Calculated properties

We ran MACE-MPA-0 (machine-learned potential) on tetragonal La$_{2}$ZrTiSi$_{2}$ (lanthanum zirconium titanium silicide) [No. 115] and found that its formation enthalpy is -0.6 eV/atom. We ran SevenNet-0 (machine-learned potential) on orthorhombic YCo$_{2}$Si (yttrium cobalt silicide) [No. 63] and found that its bulk modulus B$_{0}$ is 146 GPa. We ran r²SCAN on zinc-blende CdSe and found that its Voigt–Reuss–Hill shear modulus is 15.34 GPa, its Hill Young's modulus E$_{H}$ is 41.94 GPa, its elastic stiffness constant C$_{11}$ is 63.76 GPa, its elastic stiffness constant C$_{12}$ is 46.68 GPa, its elastic stiffness constant C$_{44}$ is 22.71 GPa and its Poisson's ratio from the Hill-averaged bulk and shear moduli is 0.367. Measurements on CdSe (F-43m) find a Young's modulus of 53 GPa (film, on GaSb (211)B substrate, nanoindentation). Measurements on CdSe (P63mc) find a shear modulus of 15.3 GPa and a Poisson's ratio of 0.37. When ZrTaV2Ge2 [P4mm] is calculated with AM05, the D(E) averaged from about 0.4 eV below to about 0.4 eV above E$_{F}$ is 0.510 states/eV per atom. When NiAs-type BaO is calculated with WC, the elastic stiffness constant C$_{44}$ is 28.42 GPa, the Poisson's ratio from the Hill-averaged bulk and shear moduli is 0.316, the longitudinal sound velocity v$_{l}$ (polycrystalline) is 4.417 km s⁻¹, the isotropic aggregate V$_{S}$ is 2.290 km s⁻¹ and the θ$_{D}$ from the mean sound velocity is 281.3 K. When BaO (rock salt, Fm-3m) is measured, the Poisson's ratio is 0.282 (280 K, adiabatic, Hill average of single-crystal constants, ultrasonic pulse), the longitudinal speed of sound is 4.523 km/s (298 K, adiabatic, Hill average of single-crystal constants, ultrasonic pulse), the transverse speed of sound is 2.436 km/s (single crystal, 298 K, Hill average from single-crystal constants, ultrasonic pulse) and the Debye temperature is 370 K (calorimetric, from very high temperature heat capacity). When tetragonal Ti-Au compound Ti$_{3}$Au [No. 123] is calculated with PBEsol, the D(E) averaged from about 0.4 eV below to about 0.4 eV above E$_{F}$ is 0.968 states/eV per atom. We ran PET-OMAD-S (machine-learned potential) on Sr4CdInSi2 [Pmm2] (2 + 2 superlattice) and found that its formation enthalpy is -0.4 eV/atom. We ran PBEsol on tetragonal V-Pd-Pt compound VPd$_{2}$Pt$_{2}$ [No. 85] ((2,2) superlattice) and found that its theoretical band gap is 0.0 eV. We ran HSE06 on Ga2SSe2 [I41md] and found that its threshold energy for strong absorption (10 per micrometer) is 3.918 eV, its optical reflectance for 589 nm light is 16.54 %, its refractive index at a wavelength of 589 nm is 2.371, its Im(ñ) at 589 nm is 0.000, its refractive index at a wavelength of 193 nm is 2.685 and its Im(ñ) at 193 nm is 1.644. When monoclinic Bi$_{2}$TaVO$_{8}$ (bismuth tantalum vanadium oxide) [No. 13] ((2,2) superlattice) is calculated with PBEsol, the atomic volume is 15 Å³/atom. When tetragonal Mg-Pt-In compound MgPt$_{2}$In [No. 123] is calculated with LDA (remark: doubtful: it includes the strain energy of another functional's geometry), the formation enthalpy is -0.7 eV/atom. When tetragonal Cu-Pd-Sn compound CuPdSn [No. 139] is calculated with r²SCAN, the formation enthalpy is -0.2 eV/atom. We ran r²SCAN on InBiTeSe [R-3m] (2 + 2 superlattice) and found that its bulk modulus B$_{0}$ is 35 GPa. We ran PET-OMAD-S (machine-learned potential) on tetragonal ZrCuGeP [No. 129] and found that its elastic stiffness constant C$_{44}$ is 82.88 GPa, its maximum zone-centre vibrational frequency of the computational cell is 313.3 1/cm, its Poisson's ratio from the Hill-averaged bulk and shear moduli is 0.248, its longitudinal sound velocity v$_{l}$ (polycrystalline) is 5.829 km s⁻¹, its isotropic aggregate V$_{S}$ is 3.373 km s⁻¹ and its θ$_{D}$ from the mean sound velocity is 449.3 K. When a sheet of SnGeTe2 (two layers, turned 180°, Sn over a deeper Te) is calculated with mTASK (remark: doubtful), the E$_{vac}$ − E$_{VBM}$ is 4.6 eV. We ran PBEsol on orthorhombic Cs$_{2}$PdBiSb (cesium palladium bismuth antimonide) [No. 38] ((1,1) superlattice) and found that its formation enthalpy is -0.4 eV/atom.